{"compound": "Al1 Li1 S2", "space_group": "F-43m, No. 216", "method": "HSE06", "calculated band gap [eV]": 1.2}